HSE06-D3(BJ)//r²SCAN+rVV10 gives the etch step *OH + *OH → *O + H2O(g) (H2O forming from OH and a neighbouring OH; once the site has reacted with 2 HF) on h-La2O3(0001), bare (periodic slab with a lateral area of 1.20 nm²) (remark: not checked against measurements; other bonds change too; the initial surface may have a lower form) a reaction energy (to the separated products) of 1.28 eV and a reaction energy (to the adsorbed products, before desorption) of 0.50 eV.
PBEsol gives monoclinic (P21/c) HfO2 with Y on 6.25% of the cation sites and P on 6.25% of the cation sites (stress-free, one quasi-random Hf28Y2P2O64 cell) (remark: not checked against measurements) a shortest edge of the pseudocubic cell of 5.147 Å, a middle edge of the pseudocubic cell of 5.155 Å and a longest edge of the pseudocubic cell of 5.346 Å.
r²SCAN+rVV10//rev-vdW-DF2 gives H2O* → OH* + H*, Ru(0001), 3.1 Me-amd nm⁻² precoverage (1.59 nm² cell, Me-amd: N,N'-dimethylacetamidinate) (remark: the same calculation in rev-vdW-DF2 missed its lab check on clean surfaces' barriers; the clean surface's cell may differ in width) an energy of the transition state less that on the clean surface, both relative to the gas of -0.21 eV.
HSE06 gives interstitial O near the SiO2/GaN(1-100) interface (in a-SiO2, 0.7 Å from interface 1, bonded to 2 Ga + 1 Si for q = +2 and 1 Ga + 1 Si for q = -2) (remark: one site in one model; this method missed its lab check) an effective correlation energy U (charge -1) of -0.05 eV.
DD-PBE0 + transition-state theory with r²SCAN prefactors predicts that interstitial H in amorphous InGaZnO4 (cooled at 3 K/ps) (168-atom sample no. 2) (remark: a learned potential made the glass; the activation energy is too high, to judge by measurements) has a log10 of the defect's diffusivity in cm²/s (charge +1, at 100 °C) of -18.3, a log10 of the defect's diffusivity in cm²/s (charge +1, at 200 °C) of -14.7 and a log10 of the defect's diffusivity in cm²/s (charge +1, at 300 °C) of -12.3.
r²SCAN + T-matrix and Boltzmann transport gives Fe in an interstitial position in wurtzite GaN (charge state +3, 5 unpaired electrons, free-carrier scattering neglected, defect concentration 1 × 10²⁰ cm⁻³, directionally averaged) (remark: this method missed its lab check on dopants that give free carriers; the defect's scattering is probably a little low; leaves out scattering by the defect's spin or reorientation) a reduction of the lattice thermal conductivity at 300 K of 59 % and an added thermal resistivity at 300 K of 6.1 m K/kW.
DD-PBE0 on HSE06 geometries predicts that a Ni-on-Al substitution in wurtzite AlN in P6_3mc (charge 0, spin 3/2, about C3v symmetry, nucleus: Ni with 4 N at 1.93 to 1.95 Å, part of the defect and with the most spin) (remark: not checked against measurements) has a quadrupole coupling eQVzz/h of ⁶¹Ni of -4.54 MHz.
DD-PBE0 on HSE06 geometries gives Be on C's site next to a vacancy of C in C in Fd-3m (charge -2, spin 1, about C3v symmetry) a net spin on all the Be atoms of -0.01 electrons and a net spin on all the C atoms of 2.01 electrons.
LAK with a full core hole on r²SCAN geometries gives the O atom (of those within 4 Å) whose 1s level changes most at an O vacancy (charge +2) in non-crystalline In–Ga–Zn oxide with [In]:[Ga]:[Zn] = 10:1:1 (remark: such values missed their lab check; a learned potential made the glass; some sites aren't minima in HSE06; some sites include a lasting rearrangement of the glass) an onset of the O K-edge absorption (where the cross-section reaches 0.25 Mb, with 1 eV broadening, calibrated to ZnO's measured peak, mean over 33 sites) of 531.20 eV, an onset of the O K-edge absorption (where the cross-section reaches 0.25 Mb, with 1 eV broadening, calibrated to ZnO's measured peak, lowest of 33 sites) of 530.07 eV, an onset of the O K-edge absorption (where the cross-section reaches 0.25 Mb, with 1 eV broadening, calibrated to ZnO's measured peak, highest of 33 sites) of 532.10 eV, a scatter (1σ) of the onset of the O K-edge absorption (over 33 sites) of 0.44 eV, an onset of the O K-edge absorption (where the cross-section reaches 0.25 Mb, with 1 eV broadening, calibrated to ZnO's measured peak, mean over the 3 sites where it's bonded to 2 In, 1 Ga and 1 Zn) of 531.76 eV and an onset of the O K-edge absorption (where the cross-section reaches 0.25 Mb, with 1 eV broadening, calibrated to ZnO's measured peak, mean over the 6 sites where it's bonded to 3 In) of 530.81 eV.
LC-ωPBE predicts that a Ge_2Si≡Ge• centre near the interface of SiO2 on relaxed Si0.25Ge0.75(001) (0.5 Å into the Si0.25Ge0.75 from interface 2, total charge 0, reaction: Ge• + HCl → Ge-Cl + H) (remark: one path at one site in one model; an end point may not be fully relaxed; not checked against measurements) has a reaction energy from separated reactants to separated products of 1.16 eV.
DD-PBE0 on HSE06 geometries predicts that a defect pair of F in an interstitial position and a Ti-on-Zr substitution in monoclinic O2Zr in P2_1/c (charge -2, spin 1/2, about C1 symmetry, nucleus: Ti with 7 O at 1.97 to 2.44 Å, part of the defect and with the most spin) (remark: not checked against measurements) has a quadrupole coupling eQVzz/h of ⁴⁷Ti of 38.0 MHz.
r²SCAN on r²SCAN+rVV10 geometries predicts that an O atom (bonded to C, and to 2 Hf of the surface) of intact adsorbed CoCp(CO)2 on bare (001) surface of monoclinic HfO2 (adsorption density 0.95 nm⁻²) (remark: the surface is metastable, as it has a lower form; a bond of the surface opens; less sure, as electrons probably drifted into a level that the hole pulls down) has a Bader charge of O (with the core hole, counting its charge) of -0.77 e and an adsorbate's gain of Bader electrons with the core hole (which overstates the charge transfer) of 0.34.
r2SCAN predicts that cleavage fracture on (10-10) planes in NTa in P-62m (ε phase, cleaved between planes 1.50 Å apart, mixed Ta/N termination on one face and Ta termination on the other) (remark: r2SCAN probably overstates the clean faces' magnetism) has a traction (at a rigid opening of 1.05 Å) of 37.4 GPa, a traction (at a rigid opening of 1.4 Å) of 21.5 GPa, a traction (at a rigid opening of 1.9 Å) of 8.27 GPa, a traction (at a rigid opening of 2.6 Å) of 3.61 GPa and a traction (at a rigid opening of 3.6 Å) of 1.46 GPa.
PBEsol with a finer k-mesh on r²SCAN+rVV10 geometries predicts that a shorted capacitor of polar (Pca21) Hf0.5Zr0.5O2 (001) between W(110) electrodes (8 cation planes thick, ordered alloy, bcc W strained to fit the film, abrupt single-domain model, polarization counted from cubic fluorite, with Sc in place of all the outermost cations and 1/2 O removed for each outermost cation at its top interface, polarized toward the top interface) (remark: the same calculation in HSE06 missed its lab check; the film became distorted at an interface) has an electron barrier (interface that the polarization points away from) of 1.19 eV, an electron barrier (interface that the polarization points toward) of 0.65 eV, a hole barrier (interface that the polarization points away from) of 2.83 eV and a hole barrier (interface that the polarization points toward) of 3.37 eV.
r2SCAN gives Gd on Ta's site in ferroelectric LiTaO3 in R3c a distance from the Gd atom to its nearest neighbour, O (charge +2) of 2.12 Å, a displacement of the Gd atom from the lattice site (charge +2) of 0.11 Å, a distance from the Gd atom to its nearest neighbour, O (charge -1) of 2.16 Å, a displacement of the Gd atom from the lattice site (charge -1) of 0.04 Å, a distance from the Gd atom to its nearest neighbour, O (charge -2) of 2.16 Å and a displacement of the Gd atom from the lattice site (charge -2) of 0.08 Å.
TASK gives P on Si's site near the interface of HfO2/SiO2 on Si(001) (2.1 Å into the silicon from its upper (001) interface with SiO2 (interface 1)) (remark: one site in one model; shallow levels aren't counted; includes a wider rearrangement of the stack) a stable charge with the Fermi level at the VBM of Si of 1 e and a stable charge with the Fermi level at the CBM of Si of 0.00 e.
RPBE on r²SCAN+rVV10 geometries gives a shorted metal-ferroelectric-metal structure of Pca2_1 Hf0.5Zr0.5O2(001) with O-terminated RuO2(100) as top and bottom electrodes (8 cation planes thick, ordered alloy, rutile RuO2 strained to fit the film, abrupt single-domain model, polarization counted from cubic fluorite, with 1 O removed for each outermost cation at its top interface) (remark: not checked against measurements; an electrode reconstructed; an energy is sensitive to spin) an energy difference between the polarities (polarized up minus down) of 0.34 J/m².
HSE06 ΔSCF on r²SCAN geometries predicts that a Ga atom (neighbours O at 1.84, 1.85 and 1.93 Å; H at 1.71 Å; nearest metal Ga at 2.86 Å; 1.71 Å from the defect) at an O vacancy holding two H (charge +2; as one H on metal and a hydroxyl; the missing O was bonded to 2 Ga and 1 Zn; nearest metals Ga at 1.9 Å, Ga at 1.9 Å, Ga at 3.5 Å, Zn at 3.8 Å and Ga at 3.8 Å) in amorphous oxide of Ga and Zn in the atomic ratio 1:1 (remark: not checked against measurements; a learned potential made the glass; includes a lasting rearrangement of the glass; without the cell's charged background, about 0.2 eV higher per unit of positive charge) has a core-level Ga 2p binding-energy shift (relative to its element's mean in the defect-free film) of 0.70 eV.
r²SCAN+rVV10 predicts that the band of the umbrella of CH3 bonded to Si (3 modes per cell) at the reacting site before the step O-SiMe3* + AlMe3 → O-AlMe2* + SiMe4 (earlier: SiMe3(NMe2) binds at O-H and loses NMe2 as HNMe2) on low-cristobalite SiO2(101) (single-silanol coverage: 4.9 nm⁻²) (lateral cell size 1.6 nm²) (remark: such values missed their lab check in r2SCAN+rVV10) has a harmonic wavenumber of the band's lowest mode of 1268 cm-1 and a harmonic wavenumber of the band's highest mode of 1279 cm-1.
B3LYP-D4/C-PCM gives aqueous-phase Si–Si bond scission in the SiH2(OH)-SiH3 cluster model of Si through acid hydrolysis by H3O⁺ (direct reaction in 1 M etchant without forming an adduct, 3 extra explicit solvent waters) (remark: this method missed its lab check; probably too high, as the hydronium must stay beside the bond) a Gibbs energy rise at 25 °C (between the two points that set ωB97M-V's barrier) of 161.7 kJ/mol.
r2SCAN gives bulk AlAs (F-43m) in which 1.56% of the aluminum sites are occupied by carbon (impurity density 3.4×10²⁰ cm⁻³) (periodic charge-neutral doping, pristine r2SCAN lattice constants) (remark: not checked against measurements) a mean linear lattice strain if the cell were freed of -0.227 %, a linear lattice strain per dopant density of -6.66 Å³ and a calculated change in the band gap from the dopants' lattice strain alone of -0.010 eV.
PBEsol gives Pca2₁ ZrO2 with Ba on 3.12% and Ta on 6.25% of the cation sites (zero stress, single Zr29Ta2BaO64 SQS cell, homogeneous polarization switching with polar and spacer layers interchanged) (remark: not checked against measurements) a switching barrier of 38.4 meV per formula unit, an energy of the reversed state relative to the start, with the dopants left in place of 0.3 meV per formula unit and a spontaneous polarization (half the charge switched along c) of 54.0 μC/cm².
harmonic transition-state theory on optB88-vdW//rev-vdW-DF2 gives CCCH2CH2CH(O)CO* dissociation to CCCH2CH2CH(C)O* + O* at the (100) surface of iridium (remark: the same calculation in rev-vdW-DF2 missed its lab check on barriers) a log10 of the forward rate constant in s⁻¹ (200 °C) of -0.3, a log10 of the forward rate constant in s⁻¹ (300 °C) of 1.9, a log10 of the forward rate constant in s⁻¹ (400 °C) of 3.5 and a log10 of the backward rate constant in s⁻¹ (300 °C, per site at unit coverages) of 3.1.
harmonic transition-state theory on rev-vdW-DF2 gives the reaction RhCl(PF3)2* + Si* → Rh(PF3)2* + SiCl* on Rh(211) (remark: this method missed its lab check on barriers; a bond is so stretched that an adsorbate may be little more than its pieces; a lower path, on which other bonds change too, may exist; the barrier may be far too high, as the path may not begin at the reactant's lowest pose) a log10 of the forward rate constant in s⁻¹ (200 °C, per site at unit coverages) of -4.5, a log10 of the forward rate constant in s⁻¹ (300 °C, per site at unit coverages) of -1.5 and a log10 of the forward rate constant in s⁻¹ (400 °C, per site at unit coverages) of 0.6.
TASK on r²SCAN+rVV10 geometries predicts that Si-substituted 2H-WSe2 (P63/mmc, 2.08% of Se replaced, N_Si = 6.7×10²⁰ cm⁻³) (layered bulk, periodic dopants (q = 0), undoped r2SCAN+rVV10 cell, w/o SOC) (remark: not checked against measurements; one dopant per cell can't show mixed charge states) has a number of free carriers per dopant in the host's bands of 0.00.
HSE06 on r²SCAN geometries gives the O atom (of those within 4 Å) whose 1s level changes most at an O vacancy (charge 0) in amorphous In-Ga-Zn oxide (In:Ga:Zn = 3:1:2) (remark: such values missed their lab check; a learned potential made the glass; some sites may ionize in a larger cell; some sites include a lasting rearrangement of the glass) a size of the quadrupole coupling C_Q of ¹⁷O (mean over 24 sites) of 3.31 MHz, a size of the quadrupole coupling C_Q of ¹⁷O (lowest of 24 sites) of 0.41 MHz, a size of the quadrupole coupling C_Q of ¹⁷O (highest of 24 sites) of 6.25 MHz, a scatter (1σ) of the size of the quadrupole coupling C_Q of ¹⁷O (over 24 sites) of 1.31 MHz, a size of the quadrupole coupling C_Q of ¹⁷O (mean over the 5 sites where it's bonded to 3 In and 1 Zn) of 2.03 MHz and a size of the quadrupole coupling C_Q of ¹⁷O (mean over the 5 sites where it's bonded to 1 In, 1 Ga and 2 Zn) of 3.45 MHz.
r2SCAN predicts that W on the Co site at the CSL interface between Si-terminated CoSi2(111) and Ta-terminated TaN(0001) in the WC structure (solute coverage 1 atom per 0.86 nm², 7:12 coincidence cell, 10.9° rotation, TaN strained -2.2% and -2.2%) (remark: not checked against measurements; an idealized interface, with no sites tried inside the TaN; the conductor would break within itself first) has a free-surface segregation energy from its most stable form, off the lattice sites beside an empty Co site, in bulk CoSi2 (negative if bound) (solute on the TaN fracture surface) of 0.69 eV.
TASK predicts that an O vacancy with added H near the interface of amorphous Al2O3 on β-Ga2O3(-201) (0.7 Å into the amorphous Al2O3 from interface 2) (remark: one site in one model; the passivant doesn't stay bonded at the defect; its depth differs with its charge; the same calculation in HSE06 missed its lab check) has a transition level above valence band of β-Ga2O3 (+3/+1) of 2.62 eV.
rev-vdW-DF2 predicts that an ordered monolayer of the amine C12H27N (R-NH2 → RNH2*, R = dodecyl) on bare Ni(111) (4.81 molecules per nm², 1 per cell) (remark: this kind of calculation missed its lab check) has a monolayer thickness (from the uncoated surface's top atom to the molecules', not counting H) of 15.4 Å.
r²SCAN with a full core hole predicts that an O atom (neighbours Ga at 1.84 Å (which has 4 O), Ga at 1.86 Å (4 O), Ga at 1.89 Å (5 O)) in amorphous oxide of Ga and Zn in the atomic ratio 2:1 (quenched, defect-free, sample ID 3, 1 eV broadening applied, energy calibrant: measured ZnO peak) (remark: such values missed their lab check; a learned potential made the glass) has an onset of the O K-edge absorption (where the cross-section reaches 0.25 Mb) of 533.34 eV, a centroid of the O K-edge absorption (over 528 to 548 eV) of 538.82 eV and a peak energy of the O K-edge absorption (the only peak) of 537.5 eV.
B2GP-PLYP-D3(BJ)//ωB97X-D3(BJ) gives the gas-phase dissociative electron attachment e⁻ + BH(iPr)2 → BH(iPr)⁻ + iPr (remark: not checked against measurements; a ground state's spin is unsure) a thermochemical threshold energy at 0 K of 4.00 eV.
r²SCAN molecular dynamics predicts that a recoil event initiated on the nitrogen sublattice of N4Si3 (β-Si3N4 structure, on a threefold axis, 3-fold coordinated by Si, 182-atom supercell at 0 K, PKA direction [-0.73 0.22 0.51 1], 40° from the nearest bond direction, impact parameter 0.4 Å with the Si atom 4.3 Å ahead, single trajectory at a PKA energy of 15.7 eV) (remark: may depend on what counts as a vacant site) has a number of vacant N sites left of 0.00 and a number of vacant Si sites left of 0.00.